DFT results

HSE run on AlN glass, selenium at the aluminum position, average over sites (remark: this method failed its lab check in oxides; a learned potential made the glass) finished: (+2/0) level relative to the valence band maximum = 0.88 eV, (+2/0) level's depth below the conduction band minimum = 2.63 eV
r²SCAN run on rhombohedral perovskite LaAlO3, magnesium at the aluminum position paired with an aluminum monovacancy (remark: the host may rearrange around Mg_Al–v_Al(0); a level of Mg_Al–v_Al may be missing) finished: (0/-2) level relative to the valence band maximum = 0.53 eV